DFT results

crystal, space group, case, theory, result
LiAgF4 (lithium silver fluoride), "P21/c, monoclinic", uniaxial strain ε = +1.5% along [100], r²SCAN, volume 13.0 Å³ per atom
Ni2InBi intermetallic, "Pmn21, orthorhombic", uniaxial strain ε = +2.4% along [010], GGA-PBEsol, longest distance from Ni to its first shell of neighbours 2.904 Å; mean transverse strain -0.867 %
LiAgCl2 (lithium silver chloride), "R-3m, rhombohedral", -, PET-MAD-S 1.6 (machine-learned potential), lowest optical phonon at the zone centre (negative if imaginary) 83.90 cm⁻¹
Sn3SO6, "Cmcm, orthorhombic", -, DFT-LDA, volume 16.3 Å³ per atom